First-principles data

At the PBEsol level, a Ti_Ta center (next to 1 B and 5 C) in Hf3Ta3BC5 in Cm, #8 (11.1% Ti-doped) shows a density of states within about 0.4 eV of the Fermi level of 0.260 states/eV per atom.

At the PBEsol level, a neutral V_Si center in ordered Ge0.75Si0.25 in P-4m2, #115 (32-site supercell, μ_Ge at the Ge-rich limit) shows a formation energy of 2.72 eV.